First-principles data

* a-SiO$_2$ with an OH site density of 4.1 sites/nm², RuO4 adsorbed on a full inhibitor layer of methanesulfonic acid (bound by MeSO3H + OH* → CH3SO3* + H2O; 3.4 per nm²), in-plane cell area 1.45 nm²: transition-state theory on HSE06-D3(BJ)//r2SCAN+rVV10 (remark: not checked against measurements; one patch of a glass that a learned potential made; the slab has a lower form; with estimated vibrations) molecular desorption activation energy from the local Arrhenius slope at 250 °C 0.46 eV, log10 of the molecular desorption rate constant in s⁻¹ at 150 °C 9.9, log10 of the molecular desorption rate constant in s⁻¹ at 250 °C 11.0, log10 of the molecular desorption rate constant in s⁻¹ at 350 °C 11.7